DFT results

VFe2Pt2, (001) film, t_film ≈ 8 Å, surface ∥ parent {110}_tet, Pd replacing the outermost Pt by DFT (r2SCAN) (remark: doubtful) => work function φ 4.3 eV
Rh2Ge (Pnma) by DFT-PBEsol => electronic density of states near the Fermi level (within about 0.4 eV) 0.701 states/eV per atom
Mg2Pt (I4/mcm), (101) surface, 14.7 Å film by hybrid DFT (HSE06) => calculated electronic band gap 0.0 eV
Co3Al4(10-11) surface (R-3m, No. 166), 3.4 Å thick by hybrid DFT (HSE06) => calculated electronic band gap 0.0 eV
SrHfPt(100) surface (P4/nmm, No. 129), 7.0 Å thick by DFT-PBEsol => specific surface energy 1.2 J m-2
AgAs2 (P21/c), (001) surface, 11.5 Å film by DFT (LDA) (remark: doubtful: it includes the strain energy of another functional's geometry) => specific surface energy 1.0 J m-2
chalcopyrite CdGeAs2, S_As, substituted fraction x = 1/16 by DFT (r2SCAN) => unit cell dimension a 5.976 Å, length of lattice vector c 11.34 Å, average of the 4 shortest interatomic distances from the doping site 2.564 Å, relative variation of the volume per atom 0.234 %
Co3Ni(111) surface (Pm-3m, No. 221), 4.0 Å thick by DFT (LDA) (remark: doubtful: it includes the strain energy of another functional's geometry) => specific surface energy 3.0 J m-2
RuAsSe (P21, No. 4) by r²SCAN+rVV10 => hole effective mass (harmonic mean over directions) 0.850 mₑ
TaVB4(11-20) surface (P6/mmm, No. 191), 4.6 Å thick by DFT (r2SCAN) => average nearest-neighbour interatomic distance 1.939 Å, slab thickness between the outermost nuclei 3.050 Å, shortest nearest-neighbor distance 1.738 Å
In2SnTeO8 (Cmmm), Al substituting for Sn, 1 in 4 by r²SCAN0 => calculated largest energy gap near the Fermi level 2.052 eV, calculated E_gap (HOMO-LUMO) 1.171 eV, net spin magnetic moment per cell 1 Bohr magnetons, largest single-site spin moment (m_max) 0.333 Bohr magnetons
Cd4SSe2Te (Amm2) by DFT-PBEsol => incompressibility 51 GPa